{"compound": "monoclinic SnHfSr2O6", "space_group": "C2/m", "system": "under an applied pressure of 1.5 GPa", "method": "PBE", "remark": "doubtful", "directionally averaged hole effective mass (harmonic mean) [m₀]": 2.101}
{"compound": "tetragonal Zr2Pb3O7", "space_group": "I4/mmm", "method": "mBJ", "directionally averaged hole effective mass (harmonic mean) [m₀]": 0.641}